DFT results

| formula | theory | remark | result |
|---|---|---|---|
| R-3m RbHoS2(0001) on R-3c Al2O3(0001) | r2SCAN+rVV10 | - | interfacial work of separation 0.483 J m⁻²; smallest cross-interface atomic separation 2.51 Å; dipole potential step across the interface -2.68 eV |
| cubic CoO(100) on a hexagonal MgMoN<sub>2</sub>(10-12) substrate | r2SCAN+rVV10 | - | interfacial work of separation 1.90 J m⁻²; smallest cross-interface atomic separation 2.05 Å; dipole potential step across the interface -0.935 eV |
| hexagonal WS<sub>2</sub>(0001) on a monoclinic Ta<sub>2</sub>O<sub>5</sub>(100) substrate | r2SCAN+rVV10 | - | interfacial work of separation 0.392 J m⁻²; smallest cross-interface atomic separation 2.98 Å; dipole potential step across the interface -0.203 eV |
| F-43m BAs(100) on Fd-3m Lu2Ti2O7(100), fit 2 | r2SCAN+rVV10 | - | interfacial work of separation 2.12 J m⁻²; smallest cross-interface atomic separation 1.31 Å; dipole potential step across the interface -0.105 eV |
| hexagonal NbSi<sub>2</sub>(10-10) on a cubic CoAl(110) substrate | r2SCAN+rVV10 | - | interfacial work of separation 4.06 J m⁻²; smallest cross-interface atomic separation 2.17 Å; contact potential -0.611 eV |
| cubic ZrW<sub>2</sub>(111) on a cubic HfW<sub>2</sub>(111) substrate | r2SCAN+rVV10 | - | interfacial work of separation 7.38 J m⁻²; smallest cross-interface atomic separation 2.67 Å; contact potential 1.37 eV |
| cubic SrTe(100) on a monoclinic HfO<sub>2</sub>(11-1) substrate | r2SCAN+rVV10 | - | interfacial work of separation 0.624 J m⁻²; smallest cross-interface atomic separation 2.42 Å; dipole potential step across the interface -0.376 eV |
| monoclinic Ni<sub>3</sub>Sn<sub>4</sub>(20-1) on a hexagonal Sc<sub>2</sub>O<sub>2</sub>S(0001) substrate | r2SCAN+rVV10 | this method failed a lab check: work of separation | interfacial work of separation 0.523 J m⁻² |
| rhombohedral BiAlO<sub>3</sub>(11-20) on a tetragonal BaSrTi<sub>2</sub>O<sub>6</sub>(100) [perovskite (110)] substrate | r2SCAN+rVV10 | - | interfacial work of separation 2.70 J m⁻²; smallest cross-interface atomic separation 1.87 Å; dipole potential step across the interface 0.527 eV |
| hexagonal CuAlO<sub>2</sub>(10-10) on a cubic Si(100) substrate, fit 2 | r2SCAN+rVV10 | - | interfacial work of separation 1.34 J m⁻²; smallest cross-interface atomic separation 1.71 Å; dipole potential step across the interface -0.551 eV |
| cubic LaSe(100) on a cubic PbS(100) substrate | r2SCAN+rVV10 | this method failed a lab check: work of separation | interfacial work of separation 1.06 J m⁻² |
| Fm-3m Cu(110) on R-3m Bi2Se3(0001) | r2SCAN+rVV10 | this method failed a lab check: work of separation | interfacial work of separation 1.14 J m⁻² |